First-principles data

We ran PBEsol + non-self-consistent spin-orbit coupling on rescaled r²SCAN geometries on a free-standing 1.78 nm thick (111) film of Ir (space group Fm-3m) (8 atomic layers, with 7.8 F atoms/nm² adsorbed in an ordered layer on the top face, 300 K, current along [10-1]) (remark: not checked against measurements) and found that its ballistic Landauer conductance per width is 30.5 G₀/nm, its ballistic conductance per unit area is 1.33 ×10¹⁵ S/m², its ballistic G/A as a fraction of the bulk value is 0.687, its conductivity ratio σ/σ_bulk assuming equal, constant relaxation times is 0.478 and its ballistic conductance normalised by that of the bare film for the same transport direction is 0.808.